First-principles data

AuBiO3 (Pnma, orthorhombic), temp. 300 K / r²SCAN+rVV10 / median phonon group velocity (heat-carrying modes, minimum-κ direction): 1.1 km s⁻¹ / median lifetime of phonons carrying heat along the worst-conducting direction: 18 ps